Calculated properties

DFT (r2SCAN) run on a-InGaZnO4, O atom (bonded to 1 In, 1 Ga and 2 Zn; 2.94 Å from the defect) at interstitial H (charge -1; as a hydroxyl; nearest metals Zn at 2.6 Å, Zn at 2.7 Å, In at 2.7 Å, Ga at 3.1 Å and Ga at 3.3 Å) (remark: such values missed their lab check; a learned potential made the glass; metals trap two of the electrons, and in HSE06 such forms are almost never as stable as charge +1; includes a lasting rearrangement of the glass) finished: quadrupole coupling C_Q of ¹⁷O = 2.11 MHz, field-gradient asymmetry η = 0.68